First-principles data

Task: estimate the DFT (r2SCAN) result for cubic La4Pd12In (Im-3m, #229).
Answer: unscreened Drude plasma frequency ħω_p 2.87 eV, lowest plasmon energy 10.11 eV, absorptance averaged over the solar spectrum in the opaque limit 49 %, light transmittance τ_v of a 10 nm layer 24 % and mean interband ε″ (800–2500 nm) 27